DFT results

When NaCa2Pd2 (Immm) is calculated with r²SCAN, the magnetic moment is 0.0 μB per atom.
We ran GGA-PBEsol on MgZnAl₂ (Cmcm, orthorhombic) and found that its magnetic moment is 0.0 μB per atom.
When LiScAl₂ (Fm3̄m, cubic) is calculated with the learned potential PET-MAD, at its own relaxed structure and not DFT's, the volume in a learned potential, at its own relaxed structure is 17.85 Å³ per atom, the formation energy in a learned potential, at its own relaxed structures is -0.239 eV per atom and the energy above rivals in a learned potential, at its own relaxed structures is 165 meV per atom.
When InSnTe (R3̄m, rhombohedral) is calculated with r²SCAN+rVV10, the magnetic moment is 0.0 μB per atom.